Calculated properties

With PBEsol+D4, we obtain for the CdO₂Zn (1 1 0) surface in P4/mmm, No. 123 (11.5 Å film) a work function of 4.67 eV. With LDA, we obtain for Se₅Te₃ in Pm3̄m, No. 221 a density of states within about 0.4 eV of the Fermi level of 0.546 states/eV per atom. Calculations on scheelite-type O₄VY with PBEsol yield a mean electronic relative permittivity of 5.101, a long-wavelength refractive index (mean over directions) of 2.259 and a birefringence (extraordinary less ordinary index) of -0.101. Measurements on O4VY (I41/amd) find a refractive index of 1.97 (at 800 nm) and a size of the birefringence of 0.2225 (single crystal, at 633 nm, 298 K). With PBEsol, we obtain for Zn6S5Se in P3m1 a calculated widest gap near the Fermi level of 1.599 eV and a calculated gap between filled and empty levels of 1.599 eV. With HSE06, we obtain for the GeSi₃ (0 1 0) surface in P2₁/m, No. 11 (7.8 Å film, hydrogen-capped) an electron affinity of 2.91 eV. With r2SCAN, we obtain for the rocksalt PbSe (0 0 1) surface in Fm3̄m, No. 225 (15.5 Å film) a surface energy of 0.24 J/m2. Calculations on the (110) surface of ZrSi2 in Cmcm (10.7 Å film) with PBEsol yield a work function of 3.17 eV. Experimentally, ZrSi2 (Cmcm) has a work function of 3.8 eV (298 K). Calculations on the Fe₃Ni₂Pt (1 0 0) surface in Cmmm, No. 65 (5.5 Å film) with EAM (force field) yield a surface energy of 2.10 J/m2. With PBE+D3(BJ), we obtain for a two-dimensional structure of Bi₅SbTe₉ in Cm, No. 8 (1 layer) a calculated smallest direct gap of 1.244 eV. With LDA, we obtain for Al-site Cd (next to 12 Al) in Al₃Cu in P4/mmm, No. 123 (1 in 24) a density of states within about 0.4 eV of the Fermi level of 0.344 states/eV per atom. Calculations on Ti-site Hf (site 1 of 2) in NbRu₄TaTi₂ in P4/mmm, No. 123 (25% Hf) with PBEsol (remark: doubtful) yield a density of states within about 0.4 eV of the Fermi level of 0.817 states/eV per atom. Calculations on O₄SnZn₃ in P3m1, No. 156 with PBEsol yield a lattice constant a of 3.280 Å, a lattice constant c of 11.37 Å, a density of 5.938 g/cm³, a mean distance to the nearest neighbour of 2.008 Å and a mean distance from Sn to its 4 nearest neighbours of 2.317 Å. With AM05, we obtain for CsKMnH6 in F-43m a mean electron mass of 3.25 m_e. With LDA, we obtain for the (010) surface of PtPd3Ni2Si3 in Amm2 (10.6 Å film) (remark: doubtful: it includes the strain energy of another functional's geometry) a surface energy of 2.46 J/m2. With PBE, we obtain for rutile-type O₂Ru an energy of formation of -1.03 eV/atom. Experimentally, it has a formation enthalpy of -305 kJ/mol (tetragonal, 298 K). Calculations on the Cu₂P₂Zr (0001) surface in P3̄m1, No. 164 (6.1 Å film) with LDA (remark: doubtful: it includes the strain energy of another functional's geometry) yield a surface energy of 0.90 J/m2.